Task: estimate the r2SCAN result for orthorhombic Zr3Sb (Pmmn).
Answer: volumetric mass density 7.407 g/cc, average nearest-neighbour interatomic distance 3.030 angstrom, lattice parameter a 5.151 angstrom, unit-cell edge length b 6.070 angstrom, length of lattice vector c 5.671 angstrom and ⟨d⟩ from the Sb site to its 12 NNs 3.154 angstrom

Task: estimate the r2SCAN-L result for SnAuAgIn (I-4m2).
Answer: E_form 0.04 eV/atom

Task: estimate the Stillinger-Weber (force field) result for orthorhombic HgZn3Te4 (Amm2).
Answer: mean atomic volume 29.6 Å³ per atom

Q: What does MS2 give for Fe5In (P-3m1) (remark: doubtful: it includes the strain energy of another functional's geometry)?
A: The E_form is 0.06 eV/atom.

Task: estimate the SG4 result for triclinic La2YScO6 (P1).
Answer: effective mass of electrons 0.67 m0

Task: estimate the PET-MAD-S 1.6 (machine-learned potential) result for rhombohedral MgCd2Zn2S5 (R3m).
Answer: modulus of rigidity (Hill average) 21.64 GPa, E_Hill 58.33 GPa, c11 92.28 GPa, c12 50.35 GPa, c13 43.25 GPa and c33 118.2 GPa

Task: estimate the r2SCAN+rVV10 result for rhombohedral Sb3As (R-3m).
Answer: mean atomic volume 29.1 Å³ per atom

Task: estimate the r2SCAN result for FrAgCu2Se2 (C2/m) (+2% biaxial strain in the (010) plane, other dimensions held).
Answer: computed energy band gap 1.82 eV

Q: What does mBEEF give for trigonal SrCa2As2 (P-3m1) (+2.4% biaxial strain in the (0001) plane)?
A: The mean atomic volume is 32.0 Å³ per atom.

Q: What does PBEsol give for orthorhombic TiRuAuPt (Pmmm) (on the lattice of TiRuIrPt)?
A: The electronic density of states near the Fermi level (within about 0.2 eV) is 0.648 states/eV per atom, the mean carrier speed at the Fermi energy is 3.491 10⁵ m/s, the direction-averaged ωp is 4.370 eV and the product of resistivity and electron mean free path, averaged over directions is 10.82 10⁻¹⁶ Ω m².

Q: What does PBEsol give for trigonal Mg2YLu2In (P3m1)?
A: The mean atomic volume is 24.9 Å³ per atom.

Task: estimate the vdW-DF-C09 result for TiIr5P (P4/mmm).
Answer: mean atomic volume 14.3 Å³ per atom

Task: estimate the HSE06 result for Ag2TeF6 (P-31m).
Answer: volumetric mass density 4.981 g/cc, average nearest-neighbour interatomic distance 2.168 angstrom, lattice parameter a 5.837 angstrom, length of lattice vector c 5.168 angstrom and ⟨d⟩ from the Ag site to its 6 NNs 2.502 angstrom

Task: estimate the r2SCAN result for tetragonal In2NBi (P4/nmm).
Answer: E_form 0.25 eV/atom

Q: What does r2SCAN+D3(BJ) give for orthorhombic SrAl2O4 (Pnma) (on the lattice of CaAl2O4)?
A: The ε(0) is 9.6.

Q: What does HSE06 give for Sc2In3AlN6 (Cmmm)?
A: The computed energy band gap is 1.82 eV.

Q: What does r2SCAN give for tetragonal LaLuScMg3 (I4/mmm)?
A: The E_form is -0.06 eV/atom.

Task: estimate the HISS+SOC result for Au3Ga2B (Pmm2).
Answer: mean atomic volume 15.9 Å³ per atom

Task: estimate the PBEsol result for tetragonal Ba2ZrPbO6 (I4/m).
Answer: E_form -2.59 eV/atom

Task: estimate the PET-MAD-S 1.6 (machine-learned potential) result for trigonal In4Al2AsSb5 (P3m1).
Answer: mean atomic volume 32.0 Å³ per atom

Task: estimate the PBEsol result for tetragonal Ca2Rh (I4/mcm).
Answer: computed energy band gap 0.00 eV

Q: What does OFR2 give for hexagonal Ti2Cd (P63/mmc)?
A: The total magnetic moment per atom is 0.68 μB/atom.

Q: What does optB86b-vdW+U give for Cu6SiO8 (F-43m)?
A: The mean atomic volume is 14.2 Å³ per atom.

Q: What does PET-OMat-S (machine-learned potential) give for orthorhombic AgCu5 (Cmmm)?
A: The E_form is 0.06 eV/atom.

Task: estimate the PBEsol result for orthorhombic Li4Br2IClF4 (Amm2).
Answer: E_form -1.86 eV/atom

Task: estimate the PET-OMat-S (machine-learned potential) result for cubic TiV2 (Fd-3m) (remark: without LO-TO splitting).
Answer: highest-frequency Γ mode without LO–TO splitting 304 cm-1

Q: What does rVV10 give for hexagonal TiNi6P4 (P-6m2)?
A: The electronic density of states near the Fermi level (within about 0.4 eV) is 0.714 states/eV per atom.

Task: estimate the PBEsol result for monoclinic KLiCdS2 (P2/c).
Answer: E_form -0.94 eV/atom

Q: What does PBEsol give for orthorhombic Ta2WSi6 (C222)?
A: The lowest q = 0 optical phonon frequency ν_opt (minus sign if imaginary) is 121.9 cm-1, the dimensionless electron–phonon coupling λel-ph is 0.305 and the conduction-electron mean free path at 300 K is 8.013 nm.

Q: What does LDA give for Ag (Fm-3m) (+1.5% biaxial strain in the (110) plane, other dimensions held)?
A: The electronic density of states near the Fermi level (within about 0.2 eV) is 0.261 states/eV per atom, the mean carrier speed at the Fermi energy is 14.24 10⁵ m/s, the direction-averaged ωp is 9.246 eV, the product of resistivity and electron mean free path, averaged over directions is 8.318 10⁻¹⁶ Ω m², the elastic strain energy is 6.490 meV atom⁻¹ and the mean biaxial stress (tension positive) is 4.215 GPa.
When unstrained Ag (Fm-3m) is measured, the plasma energy is 8.88 eV (Drude fit to reflectance).

Task: estimate the vdW-DF3-opt1 result for orthorhombic KNa3C4N4 (Fmm2).
Answer: E_form -0.27 eV/atom

Q: What does vdW-DF3-opt2 give for orthorhombic V4Pd (Fmmm)?
A: The electronic density of states near the Fermi level (within about 0.2 eV) is 1.224 states/eV per atom.